Computed values

Li2AuCl3 (C222); HSE06; calculated smallest direct gap 3.35 eV; theoretical density 3.71 g cm⁻³; decomposition energy (negative if stable) 31 meV/atom
LiTl2Br3 (Cmcm); HSE06; calculated smallest direct gap 3.52 eV
CsNiO2 (P-1); r2SCAN+U; calculated smallest direct gap 1.73 eV
RbNaPdH2 (P4/nmm); HSE06; calculated smallest direct gap 1.65 eV
Lu2ZnHfO6 (Ibca); r2SCANh; calculated smallest direct gap 4.67 eV; calculated band gap including spin-orbit coupling 4.58 eV; theoretical density 8.91 g cm⁻³; decomposition energy (negative if stable) 92 meV/atom
BaGa2GeS6 (P1); r2SCANh; calculated smallest direct gap 3.94 eV; theoretical density 3.82 g cm⁻³; decomposition energy (negative if stable) -9 meV/atom [experiment: BaGa2GeS6 (trigonal, R3): band gap = 3.26 eV, density = 3.902 g/cm³ (calculated from lattice parameters, X-ray)]
KCoF4 (Pmm2); HSE06; calculated smallest direct gap 3.55 eV; theoretical density 3.21 g cm⁻³; decomposition energy (negative if stable) 74 meV/atom
GdCu3S3 (P-31m); GGA-PBE; calculated smallest direct gap 0.95 eV
NaTl2LuF6 (C2/m); HSE06; calculated smallest direct gap 5.54 eV
Be2SiON2 (Cmc21); r²SCAN; calculated smallest direct gap 6.85 eV
Cs3Co3FeO8 (P-4); r2SCAN+U; calculated smallest direct gap 1.74 eV
Tm2S3 (Pnma); HSE06 (remark: 4f levels left out); calculated smallest direct gap 1.40 eV